DFT results

Compound	System	Functional	Remark	Initial-state In 1s binding-energy shift (relative to its element's mean in the defect-free film) [eV]	Initial-state In 1s binding-energy shift (relative to the same atom without the defect) [eV]
amorphous InZnO_x (In/Zn = 5/1)	In atom (bonded to 5 O; 2.81 Å from the defect) at interstitial H (charge -1; as H on metal; nearest metals In at 1.9 Å, In at 2.0 Å, In at 2.8 Å, Zn at 3.0 Å and In at 3.2 Å)	r²SCAN	not checked against measurements; a learned potential made the glass; usually not the lowest form at this charge; includes a lasting rearrangement of the glass; without the cell's charged background, about 0.2 eV higher per unit of positive charge; with the core hole its sign may differ	0.03	-0.03